DFT results

Q: What does r2SCAN meta-GGA give for SrNi7Si3 in P4/nmm?
A: The net moment is 0.00 μB/atom.

Q: What does r2SCAN meta-GGA give for SrIrTlH6 in F-43m?
A: The net moment is 0.00 μB/atom.

Q: What does HSE06 hybrid DFT give for BaPb3Co5Mn3F24 in P1?
A: The net moment is 0.11 μB/atom.

Task: estimate the r2SCAN meta-GGA result for Fe6RhPd3 in C2/m.
Answer: net moment 2.01 μB/atom

Q: What does r2SCAN+rVV10 give for IrSbP in Pbca?
A: The net moment is 0.00 μB/atom.

Q: What does r2SCAN+U give for Ni8Cr2O11 in P-1?
A: The net moment is 0.00 μB/atom.

Q: What does r2SCAN meta-GGA give for Ge2Ir3O10 in Cmmm?
A: The net moment is 0.00 μB/atom.

Q: What does r2SCAN meta-GGA give for Zr3Ge2O10 in I4_1/a?
A: The net moment is 0.00 μB/atom.

Q: What does r2SCAN meta-GGA give for ZrTi5O12 in Cm?
A: The net moment is 0.00 μB/atom.

Task: estimate the r2SCAN+U+rVV10 result for TlFe(CO3)(SeO3) in P31c.
Answer: net moment 0.00 μB/atom

Task: estimate the r2SCAN meta-GGA result for Y5Ni6 in Cmmm.
Answer: net moment 0.00 μB/atom

Q: What does r2SCAN+rVV10 give for PaS2 in P-3m1 (remark: the magnetic order is undecided)?
A: The net moment is 0.33 μB/atom.

Q: What does r2SCAN+U+rVV10 give for MoF3 in Pm-3m?
A: The net moment is 0.00 μB/atom.

Task: estimate the r2SCAN+rVV10 result for AuGeAsTe in R3m.
Answer: net moment 0.00 μB/atom

Task: estimate the r2SCAN+U result for FeAlCrO4 in P4_122.
Answer: net moment 0.14 μB/atom

Q: What does GGA-PBEsol give for La3NTe in Cmcm?
A: The net moment is 0.00 μB/atom.

Q: What does r2SCAN meta-GGA give for GdGe26Si26N in R3m (remark: the magnetic order is undecided)?
A: The net moment is 0.13 μB/atom.

Q: What does GGA-PBEsol give for Ir2Zn2B in P4/mbm?
A: The net moment is 0.00 μB/atom.

Task: estimate the r2SCAN+rVV10 result for K4Li2MgSiAs4 in I-42m.
Answer: net moment 0.00 μB/atom

Q: What does r2SCAN meta-GGA give for BaZr4Tc3Sb in Cmmm?
A: The net moment is 0.00 μB/atom.

Q: What does HSEsol give for chalcopyrite CdSiAs2?
A: The net moment is 0.00 μB/atom.

Q: What does r2SCAN meta-GGA give for SrNi7Al8 in R-3m?
A: The net moment is 0.00 μB/atom.

Task: estimate the r2SCAN+rVV10 result for In2GaAlP4 in I-4.
Answer: net moment 0.00 μB/atom

Task: estimate the GGA-PBEsol result for Sc5Al3 in P6_3/mcm.
Answer: net moment 0.00 μB/atom